First-principles data

Crystal; Symmetry; Case; Functional; Binding energy of one added Al atom [eV]; Voltage for one added Al atom [V]; Volume that one added Al atom takes up [Å³]; Change of the cell's net moment with one Al atom added [μB]
Hf5O2N5; C2/m; Al at an interstitial site; r²SCAN; -4.50; -1.50; 13.7; 0.00